Calculated properties

formula & case & method & remark & change in ideal tensile strength (ITS) with respect to the undoped grain boundary [%] \\
\hline
C_i at the Σ5 (210)[001] STGB in fcc Cu & one C atom per 0.14 nm² of boundary, pulled along its normal at 0 K with the lateral lattice held, 30-site bicrystal 3.6 Å across at its narrowest with boundaries 12 Å apart & DFT-PBEsol & not checked against measurements; too small to tell from the scatter between runs & 7.5 \\